Relaxed structures from a DFT study of a neutral Se atom on P's site in clean InP(001)-2×4 with mixed dimers

They can include metastable forms and reference structures, such as a clean host or a free molecule. Learned potentials proposed many of the starting structures, and made any amorphous part.

A slab (H24In82P81Se, net moment 1 μB), relaxed in r2SCAN+rVV10 with the first 56 atoms held:
188
Lattice="16.6476 0 0 0 16.6476 0 0 0 27.5" pbc="T T F"
H 0.994 0 6
H 3.168 0 6
H 7.33 0 6
H 9.317 0 6
H 11.492 0 6
H 15.654 0 6
H 3.168 4.162 6
H 5.155 4.162 6
H 7.33 4.162 6
H 11.492 4.162 6
H 13.479 4.162 6
H 15.654 4.162 6
H 0.994 8.324 6
H 3.168 8.324 6
H 7.33 8.324 6
H 9.317 8.324 6
H 11.492 8.324 6
H 15.654 8.324 6
H 3.168 12.486 6
H 5.155 12.486 6
H 7.33 12.486 6
H 11.492 12.486 6
H 13.479 12.486 6
H 15.654 12.486 6
P 2.081 0 6.929
P 6.243 0 6.929
P 10.405 0 6.929
P 14.567 0 6.929
P 2.081 4.162 6.929
P 6.243 4.162 6.929
P 10.405 4.162 6.929
P 14.567 4.162 6.929
P 2.081 8.324 6.929
P 6.243 8.324 6.929
P 10.405 8.324 6.929
P 14.567 8.324 6.929
P 2.081 12.486 6.929
P 6.243 12.486 6.929
P 10.405 12.486 6.929
P 14.567 12.486 6.929
In 2.081 2.081 8.4
In 6.243 2.081 8.4
In 10.405 2.081 8.4
In 14.567 2.081 8.4
In 2.081 6.243 8.4
In 6.243 6.243 8.4
In 10.405 6.243 8.4
In 14.567 6.243 8.4
In 2.081 10.405 8.4
In 6.243 10.405 8.4
In 10.405 10.405 8.4
In 14.567 10.405 8.4
In 2.081 14.567 8.4
In 6.243 14.567 8.4
In 10.405 14.567 8.4
In 14.567 14.567 8.4
P 4.175 2.045 9.875
P 12.514 2.048 9.877
P 0.02 2.104 9.87
P 8.344 2.111 9.869
P 0.02 6.217 9.867
P 8.344 6.214 9.868
P 4.177 6.281 9.877
P 12.512 6.28 9.878
P 0.021 10.429 9.87
P 4.175 10.368 9.875
P 8.344 10.436 9.869
P 12.513 10.37 9.876
P 0.021 14.537 9.868
P 8.344 14.537 9.869
P 4.177 14.601 9.877
P 12.511 14.601 9.878
In 8.37 -0.001 11.311
In 4.186 4.163 11.309
In 12.553 4.164 11.315
In 0.049 8.322 11.32
In 8.369 8.324 11.311
In 4.185 12.483 11.315
In 12.555 12.484 11.315
In 0.046 16.643 11.317
In 4.232 0 11.394
In 12.597 0.001 11.392
In 0.09 4.163 11.357
In 8.419 4.164 11.369
In 4.231 8.326 11.398
In 12.601 8.327 11.395
In 0.1 12.483 11.363
In 8.417 12.487 11.371
P 6.321 0.003 12.829
P 10.464 0.01 12.79
P 2.137 4.169 12.84
P 6.284 4.159 12.765
P 10.5 4.162 12.814
P 14.648 4.171 12.805
P 2.111 8.318 12.836
P 6.322 8.335 12.829
P 10.464 8.331 12.788
P 6.284 12.478 12.77
P 10.501 12.484 12.812
P 14.651 12.484 12.801
P 2.111 16.637 12.832
P 14.676 8.321 12.87
P 2.143 12.482 12.853
P 14.672 16.633 12.867
In 6.293 6.228 14.25
In 2.1 2.086 14.293
In 6.321 2.102 14.267
In 10.456 2.084 14.278
In 14.668 2.1 14.289
In 2.092 6.237 14.328
In 14.683 6.225 14.327
In 10.488 6.252 14.261
In 2.111 10.401 14.326
In 6.313 10.427 14.285
In 10.459 10.404 14.277
In 14.694 10.428 14.312
In 6.287 14.543 14.255
In 14.683 14.531 14.324
In 2.099 14.558 14.331
In 10.489 14.574 14.257
P 4.21 2.1 15.71
P 12.566 2.106 15.715
P 4.21 6.229 15.728
P 8.386 6.234 15.684
P 12.572 6.226 15.738
P 4.22 10.391 15.737
P 12.573 10.423 15.706
P 4.211 14.537 15.741
P 12.572 14.536 15.734
P 8.387 14.55 15.68
P 0.06 2.066 15.844
P 8.383 2.134 15.756
P 8.39 10.447 15.752
P 0.065 6.266 15.905
P 0.072 10.409 15.877
P 0.064 14.542 15.897
In 4.181 0.012 17.136
In 12.594 0.007 17.131
In 8.382 8.31 17.149
In 12.605 8.343 17.147
In 8.387 16.631 17.126
In 4.329 4.163 17.188
In 8.39 4.231 17.243
In 12.511 4.155 17.228
In 4.185 8.297 17.203
In 4.247 12.452 17.226
In 8.391 12.538 17.236
In 12.534 12.459 17.225
In 16.6 4.142 17.32
In 0.098 8.363 17.438
In 0.071 12.461 17.422
In 0.057 16.645 17.371
P 10.489 16.573 18.546
P 6.301 8.247 18.588
P 10.496 8.25 18.555
P 6.283 16.59 18.566
P 10.437 4.222 18.745
P 6.338 12.544 18.726
P 10.446 12.527 18.725
P 2.193 0.03 18.829
P 14.58 0.045 18.839
Se 2.208 4.108 18.839
P 6.333 4.253 18.769
P 14.553 4.117 18.884
P 2.229 8.318 18.873
P 14.578 8.389 18.854
P 2.217 12.411 18.884
P 14.566 12.413 18.88
In 3.229 14.557 19.822
In 13.553 14.563 19.824
In 13.529 6.278 19.859
In 6.638 2.036 19.978
In 10.368 2.006 20.037
In 13.348 2.053 19.989
In 3.432 10.347 19.994
In 10.275 10.328 20.037
In 13.308 10.38 20.037
In 3.516 1.931 20.102
In 6.438 10.347 20.057
In 10.7 6.298 20.35
In 6.042 14.607 20.321
In 10.745 14.597 20.302
In 5.922 6.316 20.373
In 2.953 6.342 20.506
In 8.315 7.456 21.349
In 8.407 15.755 21.349
P 8.455 1.649 21.703
P 8.374 9.998 21.705

A slab (H24In82P81Se, net moment 1 μB), relaxed in r2SCAN+rVV10 with the first 56 atoms held:
188
Lattice="16.6476 0 0 0 16.6476 0 0 0 27.5" pbc="T T F"
H 0.994 0 6
H 3.168 0 6
H 7.33 0 6
H 9.317 0 6
H 11.492 0 6
H 15.654 0 6
H 3.168 4.162 6
H 5.155 4.162 6
H 7.33 4.162 6
H 11.492 4.162 6
H 13.479 4.162 6
H 15.654 4.162 6
H 0.994 8.324 6
H 3.168 8.324 6
H 7.33 8.324 6
H 9.317 8.324 6
H 11.492 8.324 6
H 15.654 8.324 6
H 3.168 12.486 6
H 5.155 12.486 6
H 7.33 12.486 6
H 11.492 12.486 6
H 13.479 12.486 6
H 15.654 12.486 6
P 2.081 0 6.929
P 6.243 0 6.929
P 10.405 0 6.929
P 14.567 0 6.929
P 2.081 4.162 6.929
P 6.243 4.162 6.929
P 10.405 4.162 6.929
P 14.567 4.162 6.929
P 2.081 8.324 6.929
P 6.243 8.324 6.929
P 10.405 8.324 6.929
P 14.567 8.324 6.929
P 2.081 12.486 6.929
P 6.243 12.486 6.929
P 10.405 12.486 6.929
P 14.567 12.486 6.929
In 2.081 2.081 8.4
In 6.243 2.081 8.4
In 10.405 2.081 8.4
In 14.567 2.081 8.4
In 2.081 6.243 8.4
In 6.243 6.243 8.4
In 10.405 6.243 8.4
In 14.567 6.243 8.4
In 2.081 10.405 8.4
In 6.243 10.405 8.4
In 10.405 10.405 8.4
In 14.567 10.405 8.4
In 2.081 14.567 8.4
In 6.243 14.567 8.4
In 10.405 14.567 8.4
In 14.567 14.567 8.4
P 4.175 2.043 9.875
P 12.514 2.044 9.876
P 0.021 2.104 9.87
P 8.344 2.111 9.869
P 0.02 6.216 9.867
P 8.344 6.213 9.868
P 4.177 6.279 9.877
P 12.512 6.277 9.878
P 0.021 10.432 9.871
P 4.175 10.37 9.875
P 8.344 10.435 9.87
P 12.513 10.372 9.875
P 0.021 14.54 9.867
P 8.344 14.537 9.867
P 4.176 14.603 9.877
P 12.512 14.603 9.878
In 8.37 -0.002 11.312
In 4.188 4.159 11.309
In 12.553 4.158 11.314
In 0.045 8.321 11.317
In 8.369 8.322 11.312
In 4.185 12.486 11.314
In 12.556 12.486 11.314
In 0.048 16.643 11.321
In 4.232 0 11.399
In 12.602 0.001 11.396
In 0.091 4.162 11.357
In 8.418 4.163 11.37
In 4.233 8.326 11.394
In 12.596 8.327 11.391
In 0.097 12.489 11.363
In 8.419 12.489 11.37
P 6.322 0.001 12.83
P 10.466 0.005 12.788
P 2.138 4.162 12.841
P 6.284 4.157 12.768
P 10.501 4.156 12.813
P 14.648 4.163 12.804
P 2.111 8.318 12.83
P 6.32 8.33 12.831
P 10.463 8.326 12.79
P 2.14 12.497 12.849
P 6.285 12.487 12.767
P 10.503 12.482 12.81
P 14.65 12.496 12.804
P 2.111 16.636 12.836
P 14.669 8.324 12.866
P 14.676 16.637 12.873
In 2.094 2.081 14.305
In 6.324 2.098 14.271
In 10.458 2.076 14.278
In 14.686 2.099 14.305
In 2.103 6.233 14.317
In 6.291 6.224 14.253
In 10.484 6.243 14.261
In 14.663 6.222 14.313
In 2.094 10.409 14.302
In 6.319 10.432 14.27
In 10.457 10.402 14.272
In 14.68 10.435 14.302
In 6.287 14.546 14.266
In 14.692 14.54 14.339
In 2.107 14.564 14.348
In 10.492 14.57 14.258
P 4.211 2.084 15.707
P 12.572 2.1 15.71
P 4.207 6.222 15.741
P 8.385 6.209 15.686
P 12.565 6.213 15.745
P 4.21 10.438 15.706
P 8.387 10.443 15.749
P 12.567 10.428 15.709
P 8.394 14.548 15.678
P 12.574 14.546 15.738
P 8.389 2.113 15.755
P 4.217 14.568 15.756
P 0.069 2.06 15.874
P 0.059 6.259 15.873
P 0.063 10.423 15.863
P 0.072 14.557 15.913
In 12.612 0.016 17.147
In 8.382 8.297 17.123
In 12.591 8.34 17.137
In 4.188 8.352 17.129
In 8.383 16.621 17.15
In 4.199 0.035 17.2
In 4.347 4.125 17.187
In 12.514 4.132 17.236
In 8.381 4.196 17.249
In 4.243 12.482 17.225
In 8.39 12.539 17.232
In 12.529 12.471 17.226
In 16.59 4.16 17.318
In 0.049 8.352 17.374
In 0.067 12.469 17.422
In 0.102 16.64 17.435
P 10.482 8.255 18.55
P 6.285 8.239 18.555
P 6.308 16.572 18.583
P 10.501 16.581 18.552
P 10.433 4.195 18.748
P 6.337 12.524 18.727
P 10.441 12.541 18.728
P 6.338 4.139 18.767
P 2.194 8.422 18.825
P 14.574 8.394 18.844
P 2.233 0.117 18.876
P 14.585 0.052 18.853
Se 2.205 4.122 18.851
P 14.556 4.087 18.889
P 2.213 12.439 18.883
P 14.561 12.43 18.881
In 13.566 6.258 19.809
In 3.21 14.609 19.814
In 13.535 14.582 19.839
In 3.314 6.385 19.88
In 6.48 10.325 20.031
In 10.303 10.342 20.03
In 3.458 10.42 20.02
In 13.317 10.399 20.019
In 10.247 1.992 20.054
In 13.311 2.029 20.066
In 6.327 1.95 20.179
In 6.159 6.236 20.285
In 10.764 6.279 20.299
In 6.019 14.594 20.32
In 10.715 14.616 20.323
In 3.246 1.95 20.659
In 8.453 7.467 21.372
In 8.358 15.77 21.369
P 8.38 1.647 21.732
P 8.393 9.995 21.702

A slab (H24In82P81Se, net moment 1 μB), relaxed in r2SCAN+rVV10 with the first 56 atoms held:
188
Lattice="16.6476 0 0 0 16.6476 0 0 0 27.5" pbc="T T F"
H 0.994 0 6
H 3.168 0 6
H 7.33 0 6
H 9.317 0 6
H 11.492 0 6
H 15.654 0 6
H 3.168 4.162 6
H 5.155 4.162 6
H 7.33 4.162 6
H 11.492 4.162 6
H 13.479 4.162 6
H 15.654 4.162 6
H 0.994 8.324 6
H 3.168 8.324 6
H 7.33 8.324 6
H 9.317 8.324 6
H 11.492 8.324 6
H 15.654 8.324 6
H 3.168 12.486 6
H 5.155 12.486 6
H 7.33 12.486 6
H 11.492 12.486 6
H 13.479 12.486 6
H 15.654 12.486 6
P 2.081 0 6.929
P 6.243 0 6.929
P 10.405 0 6.929
P 14.567 0 6.929
P 2.081 4.162 6.929
P 6.243 4.162 6.929
P 10.405 4.162 6.929
P 14.567 4.162 6.929
P 2.081 8.324 6.929
P 6.243 8.324 6.929
P 10.405 8.324 6.929
P 14.567 8.324 6.929
P 2.081 12.486 6.929
P 6.243 12.486 6.929
P 10.405 12.486 6.929
P 14.567 12.486 6.929
In 2.081 2.081 8.4
In 6.243 2.081 8.4
In 10.405 2.081 8.4
In 14.567 2.081 8.4
In 2.081 6.243 8.4
In 6.243 6.243 8.4
In 10.405 6.243 8.4
In 14.567 6.243 8.4
In 2.081 10.405 8.4
In 6.243 10.405 8.4
In 10.405 10.405 8.4
In 14.567 10.405 8.4
In 2.081 14.567 8.4
In 6.243 14.567 8.4
In 10.405 14.567 8.4
In 14.567 14.567 8.4
P 4.175 2.039 9.875
P 12.514 2.041 9.876
P 0.021 2.104 9.871
P 8.344 2.108 9.87
P 0.02 6.214 9.868
P 8.344 6.213 9.866
P 4.178 6.277 9.88
P 12.511 6.277 9.88
P 0.021 10.429 9.872
P 4.175 10.373 9.875
P 8.344 10.438 9.871
P 12.514 10.375 9.874
P 0.02 14.54 9.866
P 8.344 14.539 9.868
P 4.176 14.605 9.877
P 12.512 14.606 9.877
In 4.168 4.152 11.309
In 12.569 4.153 11.309
In 0.047 8.318 11.321
In 8.367 8.321 11.301
In 4.178 12.49 11.315
In 12.561 12.491 11.314
In 0.047 16.642 11.323
In 8.366 16.645 11.319
In 4.225 -0.001 11.405
In 12.609 0.001 11.403
In 0.097 4.161 11.362
In 8.416 4.164 11.361
In 4.219 8.33 11.39
In 12.618 8.331 11.385
In 0.096 12.489 11.361
In 8.417 12.492 11.373
P 6.318 0.004 12.833
P 10.466 0.006 12.786
P 6.283 4.136 12.759
P 10.501 4.138 12.803
P 14.652 4.162 12.809
P 2.109 8.31 12.839
P 6.32 8.345 12.826
P 10.467 8.351 12.774
P 2.137 12.495 12.849
P 6.281 12.49 12.763
P 10.505 12.49 12.806
P 14.65 12.496 12.803
P 2.106 16.637 12.84
P 2.135 4.161 12.856
P 14.677 8.314 12.879
P 14.68 16.64 12.88
In 6.142 6.22 14.179
In 10.624 6.251 14.171
In 2.082 2.075 14.326
In 6.296 2.091 14.292
In 10.472 2.065 14.289
In 14.707 2.103 14.321
In 2.089 6.233 14.345
In 14.702 6.209 14.336
In 2.086 10.408 14.304
In 6.296 10.446 14.275
In 10.478 10.42 14.275
In 14.69 10.435 14.303
In 6.279 14.547 14.27
In 14.691 14.538 14.343
In 10.493 14.575 14.265
In 2.099 14.562 14.351
P 4.199 2.092 15.721
P 8.386 2.101 15.74
P 12.58 2.093 15.709
Se 8.39 6.206 15.665
P 4.199 10.434 15.711
P 12.577 10.436 15.711
P 8.388 10.47 15.721
P 12.573 14.549 15.742
P 8.39 14.551 15.673
P 4.19 6.188 15.78
P 12.589 6.21 15.762
P 4.21 14.562 15.755
P 0.067 2.088 15.901
P 0.066 6.223 15.919
P 0.062 10.417 15.871
P 0.067 14.549 15.916
In 4.183 8.343 17.131
In 12.606 8.351 17.139
In 4.19 0.032 17.199
In 12.609 0.016 17.161
In 12.537 4.113 17.244
In 8.385 8.425 17.206
In 4.238 12.481 17.232
In 12.525 12.478 17.237
In 8.389 12.555 17.241
In 8.37 16.614 17.165
In 4.218 4.085 17.292
In 0.094 -0.001 17.423
In 8.363 4.056 17.364
In 0.061 8.342 17.383
In 0.066 12.464 17.431
In 0.095 4.146 17.461
P 6.279 8.249 18.557
P 10.5 8.245 18.55
P 6.296 16.602 18.589
P 10.493 16.586 18.555
P 6.334 12.534 18.725
P 10.437 12.535 18.735
P 6.305 4.171 18.776
P 10.456 4.195 18.756
P 2.205 8.389 18.836
P 2.218 0.104 18.869
P 14.582 0.056 18.857
P 2.217 4.062 18.927
P 14.561 4.091 18.887
P 14.572 8.38 18.852
P 2.213 12.426 18.89
P 14.555 12.432 18.887
In 3.197 6.237 19.803
In 13.537 6.242 19.82
In 3.202 14.609 19.817
In 13.525 14.59 19.847
In 6.459 10.343 20.047
In 3.455 10.39 20.011
In 13.322 10.392 20.016
In 10.254 1.987 20.083
In 13.323 2.046 20.089
In 10.313 10.334 20.05
In 6.266 1.983 20.205
In 6.005 6.268 20.312
In 10.723 6.283 20.338
In 6.01 14.611 20.311
In 10.7 14.621 20.329
In 3.204 2.047 20.525
In 8.35 7.439 21.345
In 8.339 15.788 21.369
P 8.355 1.661 21.731
P 8.385 9.974 21.694

A slab (H24In82P81Se, net moment 1 μB), relaxed in r2SCAN+rVV10 with the first 56 atoms held:
188
Lattice="16.6476 0 0 0 16.6476 0 0 0 27.5" pbc="T T F"
H 0.994 0 6
H 3.168 0 6
H 7.33 0 6
H 9.317 0 6
H 11.492 0 6
H 15.654 0 6
H 3.168 4.162 6
H 5.155 4.162 6
H 7.33 4.162 6
H 11.492 4.162 6
H 13.479 4.162 6
H 15.654 4.162 6
H 0.994 8.324 6
H 3.168 8.324 6
H 7.33 8.324 6
H 9.317 8.324 6
H 11.492 8.324 6
H 15.654 8.324 6
H 3.168 12.486 6
H 5.155 12.486 6
H 7.33 12.486 6
H 11.492 12.486 6
H 13.479 12.486 6
H 15.654 12.486 6
P 2.081 0 6.929
P 6.243 0 6.929
P 10.405 0 6.929
P 14.567 0 6.929
P 2.081 4.162 6.929
P 6.243 4.162 6.929
P 10.405 4.162 6.929
P 14.567 4.162 6.929
P 2.081 8.324 6.929
P 6.243 8.324 6.929
P 10.405 8.324 6.929
P 14.567 8.324 6.929
P 2.081 12.486 6.929
P 6.243 12.486 6.929
P 10.405 12.486 6.929
P 14.567 12.486 6.929
In 2.081 2.081 8.4
In 6.243 2.081 8.4
In 10.405 2.081 8.4
In 14.567 2.081 8.4
In 2.081 6.243 8.4
In 6.243 6.243 8.4
In 10.405 6.243 8.4
In 14.567 6.243 8.4
In 2.081 10.405 8.4
In 6.243 10.405 8.4
In 10.405 10.405 8.4
In 14.567 10.405 8.4
In 2.081 14.567 8.4
In 6.243 14.567 8.4
In 10.405 14.567 8.4
In 14.567 14.567 8.4
P 4.175 2.039 9.874
P 12.513 2.04 9.875
P 0.021 2.105 9.873
P 8.344 2.107 9.871
P 0.02 6.217 9.868
P 8.344 6.214 9.867
P 4.178 6.281 9.879
P 12.511 6.281 9.88
P 0.021 10.429 9.871
P 4.175 10.374 9.874
P 8.344 10.438 9.87
P 12.514 10.375 9.875
P 0.02 14.539 9.866
P 8.344 14.537 9.868
P 4.177 14.601 9.876
P 12.512 14.601 9.877
In 4.169 4.155 11.302
In 12.567 4.156 11.304
In 0.046 8.321 11.322
In 8.369 8.323 11.303
In 4.179 12.487 11.319
In 12.561 12.487 11.32
In 0.045 16.641 11.322
In 8.369 16.642 11.319
In 0.094 4.164 11.361
In 8.419 4.165 11.36
In 4.219 8.334 11.393
In 12.618 8.334 11.391
In 0.094 12.488 11.363
In 8.418 12.49 11.375
In 4.228 16.644 11.399
In 12.607 16.645 11.398
P 10.468 -0.001 12.788
P 6.282 4.139 12.754
P 10.503 4.141 12.802
P 2.138 4.168 12.85
P 14.648 4.169 12.806
P 2.108 8.318 12.84
P 6.321 8.351 12.826
P 10.466 8.353 12.78
P 6.283 12.485 12.766
P 10.504 12.486 12.811
P 14.652 12.49 12.808
P 2.11 16.634 12.834
P 6.318 16.645 12.832
P 14.679 8.319 12.883
P 2.135 12.49 12.851
P 14.676 16.635 12.878
In 6.15 6.223 14.173
In 10.63 6.252 14.174
In 2.087 2.077 14.304
In 6.299 2.09 14.277
In 10.479 2.064 14.279
In 14.691 2.103 14.304
In 2.084 6.24 14.34
In 14.695 6.214 14.339
In 2.079 10.409 14.32
In 6.303 10.446 14.29
In 10.477 10.42 14.29
In 14.7 10.435 14.32
In 6.284 14.541 14.271
In 14.682 14.534 14.345
In 2.099 14.559 14.345
In 10.496 14.569 14.271
P 4.201 2.094 15.713
P 8.389 2.103 15.727
P 12.579 2.094 15.713
Se 8.39 6.219 15.659
P 4.2 10.436 15.714
P 12.58 10.436 15.715
P 8.39 10.474 15.74
P 8.39 14.538 15.679
P 4.192 6.233 15.771
P 12.589 6.235 15.771
P 4.21 14.522 15.754
P 12.571 14.524 15.754
P 0.066 2.092 15.871
P 0.066 6.224 15.915
P 0.066 10.417 15.894
P 0.067 14.554 15.907
In 4.192 0 17.145
In 12.602 0.001 17.146
In 8.387 16.61 17.135
In 4.234 4.13 17.231
In 12.535 4.132 17.229
In 4.183 8.376 17.173
In 8.389 8.447 17.25
In 12.611 8.378 17.175
In 8.392 4.08 17.321
In 4.238 12.448 17.275
In 12.533 12.45 17.273
In 8.394 12.545 17.28
In 0.063 0.013 17.384
In 0.071 4.137 17.43
In 0.063 8.329 17.409
In 0.072 12.482 17.447
P 10.49 16.577 18.549
P 6.281 8.266 18.584
P 10.504 8.267 18.576
P 6.294 16.577 18.558
P 6.319 4.211 18.74
P 10.458 4.211 18.746
P 2.205 0.058 18.841
P 6.335 12.501 18.759
P 10.445 12.501 18.765
P 14.579 0.058 18.851
P 2.218 4.1 18.894
P 14.56 4.101 18.883
P 2.207 8.403 18.853
P 14.578 8.403 18.864
P 2.211 12.413 18.904
P 14.568 12.415 18.893
In 3.228 6.273 19.812
In 13.553 6.27 19.813
In 3.221 14.569 19.826
In 13.56 14.566 19.828
In 3.455 2.05 20.026
In 13.327 2.055 20.025
In 6.468 1.998 20.057
In 10.315 1.995 20.056
In 6.417 10.326 20.153
In 10.369 10.321 20.154
In 6.039 6.291 20.34
In 10.742 6.296 20.338
In 3.343 10.388 20.279
In 13.44 10.395 20.276
In 6.034 14.595 20.313
In 10.745 14.6 20.31
In 8.389 15.756 21.349
In 8.39 7.463 21.375
P 8.392 1.65 21.706
P 8.392 9.98 21.748

A slab (H24In82P81Se, net moment 1 μB), relaxed in r2SCAN+rVV10 with the first 56 atoms held:
188
Lattice="16.6476 0 0 0 16.6476 0 0 0 27.5" pbc="T T F"
H 0.994 0 6
H 3.168 0 6
H 7.33 0 6
H 9.317 0 6
H 11.492 0 6
H 15.654 0 6
H 3.168 4.162 6
H 5.155 4.162 6
H 7.33 4.162 6
H 11.492 4.162 6
H 13.479 4.162 6
H 15.654 4.162 6
H 0.994 8.324 6
H 3.168 8.324 6
H 7.33 8.324 6
H 9.317 8.324 6
H 11.492 8.324 6
H 15.654 8.324 6
H 3.168 12.486 6
H 5.155 12.486 6
H 7.33 12.486 6
H 11.492 12.486 6
H 13.479 12.486 6
H 15.654 12.486 6
P 2.081 0 6.929
P 6.243 0 6.929
P 10.405 0 6.929
P 14.567 0 6.929
P 2.081 4.162 6.929
P 6.243 4.162 6.929
P 10.405 4.162 6.929
P 14.567 4.162 6.929
P 2.081 8.324 6.929
P 6.243 8.324 6.929
P 10.405 8.324 6.929
P 14.567 8.324 6.929
P 2.081 12.486 6.929
P 6.243 12.486 6.929
P 10.405 12.486 6.929
P 14.567 12.486 6.929
In 2.081 2.081 8.4
In 6.243 2.081 8.4
In 10.405 2.081 8.4
In 14.567 2.081 8.4
In 2.081 6.243 8.4
In 6.243 6.243 8.4
In 10.405 6.243 8.4
In 14.567 6.243 8.4
In 2.081 10.405 8.4
In 6.243 10.405 8.4
In 10.405 10.405 8.4
In 14.567 10.405 8.4
In 2.081 14.567 8.4
In 6.243 14.567 8.4
In 10.405 14.567 8.4
In 14.567 14.567 8.4
P 4.174 2.041 9.876
P 12.514 2.044 9.877
P 0.021 2.102 9.871
P 8.344 2.104 9.868
P 0.022 6.217 9.869
P 8.343 6.215 9.869
P 4.176 6.282 9.876
P 12.512 6.281 9.879
P 0.021 10.434 9.87
P 4.174 10.372 9.876
P 8.344 10.441 9.868
P 12.514 10.37 9.877
P 0.02 14.539 9.866
P 8.344 14.536 9.867
P 4.176 14.601 9.878
P 12.512 14.6 9.877
In 4.181 4.162 11.299
In 12.557 4.161 11.311
In 0.034 8.326 11.316
In 8.38 8.331 11.305
In 4.181 12.486 11.321
In 12.556 12.484 11.318
In 0.042 16.639 11.323
In 8.373 16.641 11.316
In 0.086 4.16 11.356
In 8.434 4.157 11.359
In 4.229 8.327 11.39
In 12.605 8.328 11.399
In 0.092 12.49 11.366
In 8.418 12.491 11.375
In 4.23 16.645 11.401
In 12.603 16.646 11.396
P 10.467 0.001 12.788
P 6.285 4.135 12.751
P 2.141 4.154 12.843
P 10.506 4.159 12.813
P 14.648 4.168 12.806
P 2.109 8.339 12.83
P 10.466 8.333 12.79
P 6.319 8.354 12.822
P 6.283 12.485 12.769
P 10.502 12.484 12.812
P 14.648 12.488 12.807
P 2.108 16.632 12.834
P 6.321 16.644 12.83
P 14.676 8.32 12.882
P 2.134 12.492 12.852
P 14.673 16.635 12.877
In 6.428 6.22 14.163
In 2.072 2.068 14.31
In 6.335 2.088 14.275
In 10.467 2.074 14.273
In 14.677 2.102 14.305
In 1.974 6.245 14.264
In 10.505 6.25 14.259
In 14.675 6.215 14.337
In 2.068 10.421 14.332
In 6.328 10.445 14.293
In 10.461 10.408 14.281
In 14.69 10.434 14.322
In 6.284 14.544 14.274
In 14.685 14.533 14.342
In 10.488 14.569 14.267
In 2.098 14.56 14.352
P 4.208 2.086 15.685
P 8.396 2.114 15.749
P 12.569 2.099 15.715
Se 4.223 6.24 15.744
P 8.412 6.23 15.702
P 12.569 10.428 15.712
P 4.204 10.453 15.7
P 8.389 14.538 15.685
P 12.57 14.534 15.743
P 12.571 6.225 15.751
P 8.394 10.457 15.759
P 4.21 14.525 15.755
P 0.054 2.085 15.872
P 0.053 6.228 15.928
P 0.057 10.423 15.9
P 0.064 14.545 15.912
In 4.183 0.002 17.145
In 12.597 0.006 17.145
In 8.385 16.616 17.136
In 12.526 4.142 17.233
In 8.399 4.198 17.235
In 8.374 8.328 17.154
In 12.601 8.351 17.156
In 12.531 12.46 17.244
In 4.249 4.016 17.307
In 4.178 8.52 17.3
In 4.232 12.454 17.291
In 8.37 12.54 17.271
In 0.058 0.005 17.388
In 0.063 4.125 17.431
In 0.077 8.343 17.42
In 0.096 12.481 17.469
P 6.305 8.257 18.592
P 10.487 8.263 18.554
P 6.286 16.581 18.558
P 10.488 16.57 18.551
P 6.348 4.219 18.74
P 10.439 4.209 18.736
P 10.441 12.527 18.743
P 2.199 0.057 18.84
P 6.33 12.497 18.759
P 14.573 0.051 18.852
P 2.211 4.083 18.894
P 14.557 4.106 18.886
P 2.19 8.422 18.894
P 14.573 8.387 18.857
P 2.225 12.378 18.92
P 14.562 12.418 18.888
In 3.208 6.273 19.804
In 13.529 6.266 19.835
In 3.193 14.552 19.818
In 13.541 14.566 19.837
In 6.505 2.006 20.036
In 10.309 1.999 20.038
In 13.321 2.056 20.015
In 3.454 2.019 20.081
In 10.23 10.332 20.054
In 13.304 10.388 20.074
In 6.26 10.322 20.184
In 6.006 6.291 20.343
In 10.707 6.295 20.319
In 6.007 14.589 20.299
In 10.726 14.604 20.327
In 3.192 10.392 20.568
In 8.356 15.75 21.345
In 8.359 7.469 21.365
P 8.4 1.646 21.702
P 8.343 9.986 21.715
